DFT results

Q: What does r2SCAN give for the C-for-Si substitution in the near-interface region of SiO2 on polar-oriented 4H-SiC (0.8 Å into the 4H-SiC from interface 1, the Si face, (0001), of 4H-SiC against SiO2, at a site bonded to 3 C + 1 O) (remark: one site in one model; a metastable level in HSE06; includes a wider rearrangement of the stack; its depth differs with its charge; the same calculation in HSE06 missed its lab check)?
A: The (+2/+1) charge transition level above the VBM of 4H-SiC is 0.36 eV and the (+1/0) charge transition level above the VBM of 4H-SiC is 0.00 eV.